Computed values

Task: estimate the DFT-HSE06 result for Ba4InO (001) [I4_1/a] (13.5 Å slab) (remark: doubtful: it includes the strain energy of another functional's geometry).
Answer: surface energy 0.33 J/m²

Q: What does r2SCAN+D3(BJ)+SOC give for AuAg5 (101) [P4/mmm] (11.2 Å slab) (remark: doubtful: it includes the strain energy of another functional's geometry)?
A: The surface energy is 1.45 J/m².

Q: What does DFT-r2SCAN give for Ca2ScOsO6 (010) [P2_1/c] (11.2 Å slab) (remark: not the ground state)?
A: The surface energy is 1.58 J/m².

Q: What does HISS give for Cs2TlVSe4 (100) [I-42m] (12.7 Å slab) (remark: doubtful: it includes the strain energy of another functional's geometry)?
A: The surface energy is 0.15 J/m².

Task: estimate the GAM result for KGeNO (100) [Pca2_1] (8.6 Å slab) (remark: doubtful: it includes the strain energy of another functional's geometry).
Answer: surface energy 0.73 J/m²

Task: estimate the DFT-r2SCAN result for the (11-20) surface of SrBiO3 [R-3] (6.1 Å film).
Answer: surface energy 0.68 J/m²

Task: estimate the DFT (LDA) result for Al5Si (10-10) [P-62m] (12.7 Å slab).
Answer: surface energy 1.11 J/m²

Task: estimate the DFT-r2SCAN result for MgYNi2Ga2 (10-10) [P-3m1] (10.8 Å slab).
Answer: surface energy 1.84 J/m²